When BeSiSb2 (I-42d) is calculated with r²SCAN+rVV10, the volume is 24 Å³ per atom.
We ran r²SCAN+U on t-barium tetrafluorostannate and found that its volume is 17 Å³ per atom.
We ran r²SCAN on Y$_{2}$RhIrW$_{2}$O$_{12}$ (Pc) and found that its volume is 12 Å³ per atom.
We ran r²SCAN on Nb$_{2}$Mo$_{2}$C$_{3}$ (C2/m) and found that its volume is 12 Å³ per atom.
When Ca$_{3}$CuAu$_{6}$Ge$_{4}$ (Imm2) is calculated with r²SCAN, the volume is 19 Å³ per atom.
When Mo2CS2 (Cmcm) (no spin) is calculated with r²SCAN, the volume is 16 Å³ per atom.
We ran r²SCAN on PbZnO$_{2}$ (P6$_{3}$mc) and found that its volume is 18 Å³ per atom.
When Sc$_{4}$TaN$_{5}$ (Immm) is calculated with r²SCAN, the volume is 11 Å³ per atom.
When Mg$_{9}$Te$_{2}$Se$_{5}$S$_{2}$ (Pmn2$_{1}$) is calculated with r²SCAN+rVV10, the volume is 27 Å³ per atom.
We ran r²SCAN on Mg3AsN (Imma) and found that its volume is 15 Å³ per atom.
When Na2HgTe (Fm-3m) is calculated with r²SCAN+rVV10, the volume is 27 Å³ per atom.
When KCu$_{2}$PS$_{4}$ (Pmn2$_{1}$) is calculated with r²SCAN, the volume is 23 Å³ per atom.